Calculated properties

Q: What does r2SCAN meta-GGA give for a freestanding (010) thin film (t = 3 nm) of NiSi in Pnma (18 layers of atoms, upper face decorated with ordered nitrogen adatoms at an areal density of 3.5 nm⁻²)?
A: The height of N above the film's highest atom is 0.41 Å, the shortest distance from adsorbed N to Si is 1.73 Å and the shortest distance from adsorbed N to Ni is 2.06 Å.

Task: estimate the r2SCAN meta-GGA result for the 8 non-hydroxyl O atoms (those within 4 Å of the defect) at interstitial H (charge -1; as a hydroxyl; nearest metals Zn at 2.5 Å, Zn at 2.7 Å, Zn at 2.8 Å, Zn at 2.8 Å and Ga at 3.0 Å) in amorphous multicomponent oxide with In, Ga and Zn cations in a mole ratio of 1:1:4 (remark: not checked against measurements; a learned potential made the glass; metals trap two of the electrons, and in HSE06 such forms are almost never as stable as charge +1; without the cell's charged background, about 0.2 eV higher per unit of positive charge).
Answer: mean initial-state O 1s binding-energy shift (relative to the same atoms without the defect) 0.01 eV

Q: What does DFT (PBEsol) give for the band of the C-H stretch of CH3 bonded to N (one mode per cell) at the reacting site after the step Hf-O-H* + SiH(NMe2)3 → Hf-O-SiH(NMe2)2* + HNMe2 (earlier: HfCl4 binds at O-H and loses Cl as HCl, then H2O replaces the grafted group's Cl with OH, releasing HCl (three times)) on (101) surface of α-cristobalite SiO$_{2}$ with 4.9 Q³ silanols/nm² (1.6 nm² supercell) (remark: the product may have lower forms)?
A: The mean length of the stretching bonds is 1.107 Å.

Q: What does LAK on r2SCAN geometries give for an In atom (with a share of the trapped electrons; neighbours O at 2.12, 2.13, 2.22 and 2.25 Å; nearest metal In at 2.85 Å; 1.96 Å from the defect) at an O vacancy (charge 0; the missing O was bonded to 3 In and 1 Zn; nearest metals In at 2.0 Å, In at 2.1 Å, In at 2.5 Å, Zn at 2.8 Å and In at 3.0 Å) in amorphous In-Zn mixed oxide with a molar In-to-Zn ratio of 2:1 (remark: such values missed their lab check, which had only other elements; a learned potential made the glass; it may ionize in a larger cell; the sign means little, as η is near 1)?
A: The quadrupole coupling C_Q of ¹¹⁵In is 171 MHz and the field-gradient asymmetry η is 0.96.

Task: estimate the PBE0-D3(BJ)/SMD//B3LYP-D4 result for the Si–H bond-breaking reaction of Si(SiH$_{3}$)$_{3}$–H, a cluster model for Si, with F⁻(aq) (4 added explicit waters, c(etchant) = 1 mol/L, along the associative path) (remark: this method missed its lab check).
Answer: Gibbs energy of the reactant complex relative to the separated reactants (25 °C) 32.4 kJ/mol, Gibbs energy of the first transition state relative to the separated reactants (Si-F forms, 25 °C) 65.6 kJ/mol, Gibbs energy of the intermediate relative to the separated reactants (adduct, 25 °C) 59.5 kJ/mol, Gibbs energy of the second transition state relative to the separated reactants (Si-H breaks and H transfer, 25 °C) 121.8 kJ/mol and Gibbs energy of the product complex relative to the separated reactants (25 °C) 19.4 kJ/mol

Q: What does r2SCAN+rVV10 give for the surface formed by adsorbing HBr on bare GaAs(110) at an areal density of 2.2 nm⁻² (surface unit cell of 1.35 nm²) (remark: from a provisional projection)?
A: The mean ICOHP of the intact back bonds to As before the modification (surface Ga bonded to 1 Br of the added atoms) is -5.45 eV and the mean ICOHP of the intact back bonds to As after the modification (surface Ga bonded to 1 Br of the added atoms) is -4.87 eV.

Task: estimate the ωB97M(2) with measured sublimation enthalpies result for the formation of W(s), CO$_{2}$(g) and 4 HF(g) from WOF$_{4}$(g) and CH$_{3}$OH(g) (remark: the same calculation in ωB97M-V missed its lab check).
Answer: reaction enthalpy at 298 K 2.40 eV

Q: What does RPBE on rescaled PBEsol geometries give for a freestanding (111) thin film (t = 1.2 nm) of Ni in Fm-3m (6-monolayer film, J ∥ [10-1], 300 K) (remark: not checked against measurements)?
A: The ballistic conductance per width is 24.6 G₀/nm, the ballistic conductance per cross-sectional area is 1.55 ×10¹⁵ S/m², the ratio to the bulk's ballistic conductance per area is 0.890, the ratio to the bulk's conductivity (at the same constant relaxation time) is 0.876 and the share of the ballistic conductance in the majority spin channel is 33 %.

Q: What does r2SCAN meta-GGA give for La on the Ca site complexed with H at an interstitial site in fluorite CaF$_{2}$ (global-minimum configuration found for each charge state) (remark: not checked against measurements)?
A: The relaxation volume (charge 0) is 13.2 Å³, the slope of the formation energy with tensile biaxial strain in the (001) plane (charge 0, minimum over orientations) is -123 meV/%, the slope of the formation energy with tensile biaxial strain in the (001) plane (charge 0, maximum over orientations) is -97 meV/%, the slope of the formation energy with tensile strain under uniaxial stress along [110] (charge 0, minimum over orientations) is -33 meV/% and the slope of the formation energy with tensile strain under uniaxial stress along [110] (charge 0, maximum over orientations) is -26 meV/%.

Task: estimate the DD-PBE0 on HSE06 geometries result for Tc on the Ti site in rutile (TiO$_{2}$) (charge -2, spin 3/2, about Cs symmetry, nucleus: O with 3 Ti at 1.87 to 2.03 Å, 4.58 Å from the atom with the most spin) (remark: this charge is never the stable one).
Answer: isotropic ¹⁷O hyperfine coupling a 1.89 MHz, axial ¹⁷O hyperfine coupling b (A∥ = a + 2b) -0.93 MHz and net spin on the atom (in its Voronoi cell) 0.013 electrons

Q: What does rev-vdW-DF2//r2SCAN+rVV10 give for the ligand transfer F* + MoO2Cl2 → Cl* + MoO2FCl, which hands Cl to a top La atom (originally bonded to 9 F) on LaF$_{3}$(0001) surface (surface unit cell of 1.33 nm²) (remark: not checked against measurements; other bonds change too)?
A: The reaction energy (from the separated reactants to the separated products) is -0.04 eV, the reaction energy (from the separated reactants to the adsorbed products, before desorption) is -1.05 eV and the desorption energy of the gaseous product is 1.01 eV.

Task: estimate the RPBE//rev-vdW-DF2 result for the reaction Pt(Cp)* + O* → Pt(cyclo[CCHCHCHCH])* + OH* on Pt(111) (remark: this method puts whole depositions too far uphill; an adsorbate's ring lies on the surface, and has nearly left its metal).
Answer: reaction energy (each species adsorbed separately) 0.93 eV

Q: What does PBEsol ΔSCF on r2SCAN+rVV10 geometries give for a Co atom (in C11H10Co2O5; bonded to 5 C, and to Cu of the surface) of the adsorbed product of the step CCTBA → CO* + C11H10Co2O5* (CCTBA dissociates at its Co-C bond) on bare Cu(111) slab (1.14 nm⁻² coverage) (remark: not checked against measurements; the product may have lower forms; less sure for a transition metal in a compound)?
A: The core-level Co 2p3/2 binding-energy shift (relative to Co bonded to 5 C and Co in gaseous CCTBA, after adding the adsorbate-free surface's work function) is -2.35 eV.

Task: estimate the ωB97M-V/SMD//B3LYP-D4 result for aqueous Si-Cl bond breaking on post-halogen-etch Si (Si(SiH$_{3}$)$_{3}$-Cl cluster) with H$_{3}$PO$_{4}$ as the attacking species (3 added explicit waters, c(etchant) = 1 mol/L, along the associative path) (remark: this method missed its lab check; rough, as its top isn't a saddle).
Answer: gas-phase electronic part of the Gibbs energy barrier at 25 °C -89.0 kJ/mol, continuum solvation part of the Gibbs energy barrier at 25 °C 69.6 kJ/mol, zero-point part of the Gibbs energy barrier at 25 °C 8.9 kJ/mol, thermal enthalpy part of the Gibbs energy barrier at 25 °C -4.5 kJ/mol and entropic (-TΔS) part of the Gibbs energy barrier at 25 °C 67.3 kJ/mol

Q: What does LAK on r2SCAN geometries give for an In atom (bonded to 5 O at 2.11 to 2.17 Å) in amorphous multicomponent oxide with In, Ga and Zn cations in a mole ratio of 3:2:1 (non-defective cell, melt-quench realization 8) (remark: such values missed their lab check, which had only other elements; a learned potential made the glass)?
A: The quadrupole coupling C_Q of ¹¹⁵In is 209 MHz.

Q: What does r2SCAN+rVV10 give for the reaction Si-C + CH3OH → Si-OCH3 + H-C of one molecule with one Si-C bond in organosilicate glass (SiCOH) with CH2 as a quarter of its bridges (modelled as Si32C16O48H32) (at one 1.85 Å bond picked as typical, with the attacked Si bonded to 2 O and 2 C, and the leaving C to 2 H and 2 Si at angles of 109°, 109° and 110° to the bond, at the transition state) (remark: the glass is a bond-switching model)?
A: The Bader charge of the attacked Si is 3.06 e, the Bader charge of the leaving C is -1.32 e, the Bader charge of the molecule's O is -1.27 e and the Bader charge of the transferred H is 0.37 e.